Within r2SCAN on r2SCAN+rVV10 geometries, an isolated slab with 8 metal-atom layers built from bulk P21/c HfO2 in the (110) orientation (each face with 1 extra O in peroxide form per 38 Å² surface cell) (remark: not checked against measurements) is found to have a γ_surf (mean of both faces, relative to the crystal and free O2 at 0 K) of 1.74 J/m2, an energy above the monoclinic bulk (space group P21/c), with O2 referenced to the free molecule at 0 K of 514.0 meV per cation, a reaction energy per O added to the bare film as a peroxide from O2 (negative if favourable) of 0.182 eV and an absolute vacuum-level difference between the two surfaces of 0.00 eV. Within PBEsol on r2SCAN+rVV10 geometries, a free-standing (101) film of 8 cation layers cut from polar orthorhombic (Pca21) Hf0.5Zr0.5O2 (polar axis c, Hf and Zr in alternate planes, with 1 × (OH⁻ added on the positive face and H⁺ added on the negative face) per 37 Å² cell) (remark: not checked against measurements) is found to have a γ_surf (mean of both faces, relative to the crystal and free H2O at 0 K) of 1.19 J/m2, an energy above the monoclinic bulk (space group P21/c), with H2O referenced to the free molecule at 0 K of 397.4 meV per cation, an E(parent bulk) − E(monoclinic P21/c bulk) of 55.2 meV per cation and a ΔE per surface charge pair added by H2O uptake, vs. the bare slab (negative if favorable) of -2.941 eV. Within PBEsol on r2SCAN+rVV10 geometries, a free-standing (001) slab of polar orthorhombic (Pca21) ZrO2 with 6 cation layers (polar axis [001], (1×2) surface cell of 53 Å² with 2 × (OH⁻ adsorbed on the P+ surface, H⁺ on the P− surface)) (remark: not checked against measurements) is found to have a γ_surf (mean of both faces, relative to the crystal and free H2O at 0 K) of 1.08 J/m2, an energy above the monoclinic bulk (space group P21/c), with H2O referenced to the free molecule at 0 K of 352.3 meV per cation and an E(parent bulk) − E(monoclinic P21/c bulk) of 52.3 meV per cation.